DFT results

crystal  space group  system  method  result
delta-NbNi₃  -  -  LDA (VWN)  density of states within about 0.2 eV of the Fermi level 0.652 states/eV per atom
cobalt indium sulfide Co₃In₂S₂  R3̄m  -  rSCAN  density of states within about 0.2 eV of the Fermi level 0.646 states/eV per atom
CsCl-type AgSc  -  -  PBEsol  density of states within about 0.2 eV of the Fermi level 0.844 states/eV per atom; mean Fermi velocity 4.381 10⁵ m/s; shear modulus (Hill average) 34.63 GPa; Young's modulus (Hill average) 92.33 GPa; elastic constant C11 119.6 GPa; elastic constant C12 78.43 GPa
tungsten molybdenum nitride WMoN₂  P3m1  under biaxial strain of +1.5% in the (112̄0) plane, other dimensions fixed  AM05  density of states within about 0.2 eV of the Fermi level 0.677 states/eV per atom; energy relative to the unstrained cell 12.41 meV/atom; mean in-plane stress, positive in tension 10.71 GPa
B2 YZn  -  -  LDA  density of states within about 0.2 eV of the Fermi level 1.165 states/eV per atom; mean Fermi velocity 2.932 10⁵ m/s; Drude plasma energy (mean over directions) 4.144 eV; resistivity times mean free path, ρλ (mean over directions) 10.30 10⁻¹⁶ Ω m²
GaGe₂ScTe₅  P3m1  -  PBEsol  density of states within about 0.2 eV of the Fermi level 0.401 states/eV per atom
GeSi₃Ti₃Zr  Pm  +1.2% biaxial strain parallel to (001)  LDA  density of states within about 0.2 eV of the Fermi level 0.314 states/eV per atom
cubic columbium carbide  -  -  LDA+SOC  density of states within about 0.2 eV of the Fermi level 0.370 states/eV per atom; mean Fermi velocity 7.932 10⁵ m/s
CoPt2NiSi2  R3m  at 20 GPa  PBEsol  density of states within about 0.2 eV of the Fermi level 0.298 states/eV per atom
Mn-Fe-Co-Ni compound MnFeCoNi  Amm2  fixed MnFeCoPd cell  PBEsol  density of states within about 0.2 eV of the Fermi level 1.006 states/eV per atom; spin polarisation near the Fermi level -64.87 %; largest spin moment on one atom 3.489 μB
Au-Ag-In compound Au₂Ag₃In₃  Pmm2  -4.5% [100] uniaxial strain, lateral dimensions fixed  vdW-DF-cx  density of states within about 0.2 eV of the Fermi level 0.264 states/eV per atom
Ru-Fe-Pt compound RuFe₂Pt  P4/mmm  fixed RuFe₂Ni cell  PBE  density of states within about 0.2 eV of the Fermi level 1.485 states/eV per atom; spin polarisation near the Fermi level -33.01 %; largest spin moment on one atom 2.407 μB